| Crystal | System | Method | Remark | Reactive adsorption energy from the gas (negative if exothermic) [eV] |
|---|---|---|---|---|
| CO2 adsorbed on bare NiAl(110) | coverage 1.08 per nm², reacted: split into O (on Al and Ni) and CO (on Ni), 1 C-O bond opened | vdW-DF2 | the same calculation in r2SCAN+rVV10 missed its lab check; other products may be lower | -1.35 |